1. tetragonal MgBeSn₂P₄ [I-4, tetragonal], interstitial hydrogen: the study of a defect (r2SCAN, against HSE06's band edges) defect formation energy E_f (EF at midgap, most favorable chemical potentials) 1.50 eV
2. tetragonal BaO2 [I4/mmm], N on O's site: the study of a defect (r2SCAN, against HSE06's band edges) defect formation energy E_f (EF at midgap, most favorable chemical potentials) 2.28 eV
3. orthorhombic Ga₂SnO₄ [Ama2, orthorhombic], interstitial hydrogen: the study of a defect (r2SCAN, against HSE06's band edges) defect formation energy E_f (EF at midgap, most favorable chemical potentials) 1.11 eV
4. Cd7ZnTe8 [F-43m], Bi on Te's site: the study of a defect (r2SCAN+rVV10, against HSE06's band edges, with one trapped carrier's self-interaction removed) defect formation energy E_f (EF at midgap, most favorable chemical potentials) 0.89 eV, E_form (lowest-energy defect site, midgap EF, growth conditions favouring the defect) 0.89 eV